At the r2SCAN level, tetragonal Ir2BaAsP (I4mm) shows an imaginary part of the dielectric constant due to interband transitions at 3 eV of 9.6 and an imaginary part of the dielectric constant due to interband transitions at 5 eV of 7.4.
According to r2SCAN+U, cubic PdNiRb2Cl6 (Fm-3m) has a maximum chlorine nuclear quadrupole resonance (NQR) frequency of 18.9 MHz.
According to HSE06, trigonal CrTmTeO6 (P-31c) (remark: 4f levels left out) has a calculated band gap of 4.47 eV.
At the r2SCAN+rVV10 level, triclinic C14H12Br2N8O4Pd (P-1) shows a bromine electric field gradient (Vzz) of 39.5 ×10²¹ V/m², a Br-site field-gradient asymmetry parameter of 0.07, an absolute value of the nuclear quadrupole coupling constant of bromine of 295 MHz and a maximum bromine nuclear quadrupole resonance (NQR) frequency of 148 MHz.